Crystal; Case; Theory; Remark; C_Q(⁶⁷Zn) [MHz]
amorphous In-Ga-Zn oxide (In:Ga:Zn = 2:1:2); "Zn atom (bonded to 5 O; 2.83 Å from the defect) at two interstitial H from a split H2 (charge 0; as one H on metal and a hydroxyl; the metals nearest to either H are Zn at 1.6 Å, In at 2.7 Å, In at 2.8 Å, Zn at 2.8 Å and In at 3.1 Å)"; LAK on r²SCAN geometries; "such values missed their lab check; a learned potential made the glass"; 20.8
a-InGaZnO (In:Ga:Zn = 1:4:1); "Zn atom (bonded to 4 O; 2.21 Å from the defect) at an O vacancy holding one H (charge +1; as H on metal; the missing O was bonded to 1 In, 1 Ga and 1 Zn; nearest metals Ga at 1.9 Å, In at 2.1 Å, Zn at 2.2 Å, Ga at 3.5 Å and Zn at 3.6 Å)"; LAK on r²SCAN geometries; "such values missed their lab check; a learned potential made the glass"; 27.8